an extra Ir atom in amorphous La2Si2O7, charge +1, mean over cells | DD-PBE0 on r2SCAN geometries (remark: not checked against measurements; a learned potential made the glass; a lower path may be missing) | barrier to migrate 10 Å from its lowest site 2.89 eV
an extra Fe atom in organosilicate glass (SiCOH) with one methyl group to each Si, charge +1, mean over cells | HSE06 on r2SCAN geometries (remark: not checked against measurements; the glass is a bond-switching model) | barrier to migrate 10 Å from its lowest site 0.91 eV
H-free amorphous silicon oxycarbide (9% C) with one extra Ni atom, total charge 0, sample mean over the set of cells | r²SCAN (remark: not checked against measurements; the glass is a bond-switching model) | barrier to migrate 10 Å from its lowest site 2.21 eV
Al atom inserted into amorphous Y$_{2}$Si$_{2}$O$_{7}$, total charge +3, sample mean over the set of cells | r2SCAN+rVV10 on r2SCAN geometries (remark: not checked against measurements; a learned potential made the glass; a lower path may be missing) | barrier to migrate 10 Å from its lowest site 3.40 eV